Simulation summary

Experiment gives WSi2 (I4/mmm) a shear modulus of 204 GPa and a Young's modulus of 468 GPa. According to r²SCAN+rVV10, tetragonal WSi2 has a rigidity modulus of 211 GPa and a Young modulus of 489 GPa.
According to r2SCAN, Cr2GeC MAX phase has a site magnetic moment (max.) of 1.94 μ_B, a saturation magnetisation μ_0M_s of 0.00 T, an absolute spin polarisation at the Fermi level of 0.00 % and an energy gain of the FM state over the most stable alternative spin configuration of -52 meV per magnetic atom.
At the r2SCAN level, Zn4OS3 (space group P-43m) shows a ρ of 4.47 g/cc, a decomposition energy (negative if stable) of 79 meV atom⁻¹ and a cohesive energy of 3.27 eV per atom.
According to r2SCAN, Zr2Rh5ZnB2 (space group P4/mbm) has an enthalpy of formation of -0.83 eV per atom.
According to HSE06, CaLu2ZrN4 (space group Cmmm) has a computed direct gap Eg^dir of 1.11 eV and a computed electronic band gap Eg with SOC included of 0.99 eV.
At the PBEsol level, the (100) Ti3B2 surface (space group P4/mbm) shows a work function Φ of 3.63 eV.
According to r2SCAN, DyS2 (space group P4/nmm) (remark: 4f moments left out) has a magnetization M of 0.00 μ_B/atom.
At the r2SCAN level, Cu8Ti15WO40 (space group P1) shows a ρ of 4.98 g/cc, a decomposition energy (negative if stable) of 71 meV atom⁻¹, a cohesive energy of 6.07 eV per atom and an electronic DOS g(EF) of 0.21 per eV per atom.
At the r2SCAN level, the (110) PbMgCdO4 surface (space group Imma) shows an energy of adsorption of H2O at a metal or metalloid ion site of -1.16 eV, an energy of adsorption of NH3 at a metal or metalloid ion site of -1.13 eV and a cation-site adsorption energy of H2O relative to that of NH3 of -0.02 eV.
At the r2SCAN level, the (20-21) Ir2Ge3 surface (space group P63/mmc) shows a surface formation energy of 1.22 J/m2.
According to r2SCAN, a dilute Rh solute in Co8Ga (space group I4/mmm) has a Rh solution enthalpy of -0.08 eV, a heat of solution of rhodium at its solubility limit of 1.00 eV and a Rh solute misfit volume ΔV of 1.5 Å^3.
According to r2SCAN, Ta6Cr3Co3C2 (space group Imm2) has an atomic volume of 13.2 Å³/atom.
According to r2SCAN, Sc2SeS2 (space group C2/m) has an atomic volume of 22.3 Å³/atom.
According to r²SCAN+rVV10, CaAl2S4 (space group P-3m1) has a magnetization M of 0.00 μ_B/atom.
According to r²SCANh, BeCdSn2P4 (space group I-4) has an atomic volume of 22.4 Å³/atom.
According to r2SCAN, Al_i in HfTi2N4 (space group Cmcm) has an E_bind (single Al interstitial) of 1.85 eV, an insertion voltage for a single Al atom of 0.62 V, a volume change on inserting one Al atom of 12.3 Å^3 and a change in total magnetic moment of the cell on adding one Al atom of 0.00 μ_B.